La2 Na3 Pu1 Te6 (C2/m); r²SCAN+rVV10; mean Bader charge on sodium atoms 0.86 e; mean Bader charge on lanthanum atoms 1.75 e; mean Bader charge on plutonium atoms 1.62 e; mean Bader charge on tellurium atoms -1.28 e
C4H3BF2LiNO4 (Pnma); r²SCAN+rVV10; mean Bader charge on lithium atoms 0.91 e; mean Bader charge on boron atoms 2.47 e; mean Bader charge on carbon atoms 1.15 e; mean Bader charge on oxygen atoms -1.31 e; mean Bader charge on nitrogen atoms -1.39 e; mean Bader charge on hydrogen atoms 0.12 e
Co1 Cu1 Mn4 S8 (F-43m); r2SCAN; mean Bader charge on copper atoms 0.63 e; mean Bader charge on cobalt atoms 0.88 e; mean Bader charge on manganese atoms 1.33 e; mean Bader charge on sulfur atoms -0.86 e
Ta1 Ti3 (Imm2); r2SCAN; mean Bader charge on titanium atoms 0.53 e; mean Bader charge on tantalum atoms -1.59 e
Ge13 Sb13 Te32 (P1); r²SCAN+rVV10; mean Bader charge on germanium atoms 0.40 e; mean Bader charge on antimony atoms 0.53 e; mean Bader charge on tellurium atoms -0.38 e
C1 Ho1 Rh3 (Pm-3m); r2SCAN; mean Bader charge on holmium atoms 1.64 e; mean Bader charge on rhodium atoms -0.29 e; mean Bader charge on carbon atoms -0.78 e
Ca1 S6 Y5 (C2/m); r2SCAN; mean Bader charge on calcium atoms 1.42 e; mean Bader charge on yttrium atoms 1.74 e; mean Bader charge on sulfur atoms -1.69 e
Ag2 Au1 Ca1 (Cmcm); r2SCAN; mean Bader charge on calcium atoms 1.44 e; mean Bader charge on silver atoms -0.32 e; mean Bader charge on gold atoms -0.81 e
B4 Mn2 Nb1 (Immm); r2SCAN; mean Bader charge on niobium atoms 1.48 e; mean Bader charge on manganese atoms 0.72 e; mean Bader charge on boron atoms -0.73 e
Am1 As1 O4 (I41/a); r2SCAN; mean Bader charge on americium atoms 2.24 e; mean Bader charge on arsenic atoms 2.85 e; mean Bader charge on oxygen atoms -1.27 e
Ba2 Ni1 O12 Te3 (R-3m); r²SCAN+U; mean Bader charge on barium atoms 1.72 e; mean Bader charge on nickel atoms 1.41 e; mean Bader charge on tellurium atoms 3.44 e; mean Bader charge on oxygen atoms -1.26 e
CsTlWS4 (P21/m); r²SCAN+rVV10; mean Bader charge on cesium atoms 0.84 e; mean Bader charge on thallium atoms 0.68 e; mean Bader charge on tungsten atoms 1.82 e; mean Bader charge on sulfur atoms -0.83 e